DFT results

| crystal | symmetry | functional | result | measured |
|---|---|---|---|---|
| hexagonal BN | - | r²SCAN+rVV10 | lattice constant a 2.501 Å; lattice constant c 6.525 Å; density 2.333 g/cm³; mean distance to the nearest neighbour 1.444 Å; mean distance from N to its 3 nearest neighbours 1.444 Å | a = 2.504, c = 6.661 Å (hexagonal (h-BN)), density = 2.25 g/cm³ (layered, graphite-like) |
| BaSrGa intermetallic | F-43m | rSCAN | density of states within about 0.2 eV of the Fermi level 1.186 states/eV per atom; mean Fermi velocity 2.537 10⁵ m/s | - |
| Rb3ScBr6 | R-3 | PBEsol | shear modulus (Hill average) 3.84 GPa; Young's modulus (Hill average) 10.46 GPa; elastic constant C11 23.51 GPa; elastic constant C12 12.77 GPa; elastic constant C13 7.98 GPa | - |
| potassium calcium magnesium arsenide K2CaMgAs2 | P-4m2 | PBEsol | bulk modulus 27 GPa | - |